Simulation summary

| compound | space group | theory | remark | hole mass (harmonic mean over directions) [m_e] |
|---|---|---|---|---|
| BiNaO6Zr2 | Imm2 | r²SCAN | - | 1.732 |
| PbCdSe2 | P-4m2 | rVV10+SOC | - | 0.675 |
| AlInO2 | I4mm | LDA | doubtful | 0.772 |
| N3P3Rb2 | Fmmm | r2SCAN+D3(BJ) | doubtful | 0.428 |